DFT results

With HSE06, we obtain for a neutral La vacancy defect (Vac_La) in tetragonal La2Ir4GeAs3 (P-4m2) (30 atoms per supercell) an average DOS within approximately ±0.4 eV of the Fermi level of 0.367 states/eV per atom.

With r2SCAN, we obtain for Re substituting for Mn in MnAg3Se4 (I-42m) (1 in 4) an average DOS within approximately ±0.4 eV of the Fermi level of 0.452 states/eV per atom, a spin polarization P close to the Fermi level of 45.74 %, a total magnetic moment per cell of 8.129 μ_B and a largest local magnetic moment (spin contribution) of 3.748 μ_B.